First-principles data

clean (0001) surface of ruthenium, reaction Ru(tmm)(CO)3 → C7H5O3Ru* + H* (by C-H scission; Ru(tmm)(CO)3 = tricarbonyl(trimethylenemethane)ruthenium) at a full inhibitor layer of CF3COOH (bound by CF3COOH → C2O2F3* + ½ H2; 6.3 per nm²), less one molecule per cell,, cell footprint 1.57 nm²
functional: r2SCAN+rVV10
remark: not checked against measurements; the inhibitors move aside, over an unknown barrier
reaction energy from the separated reactants to the adsorbed products: -0.02 eV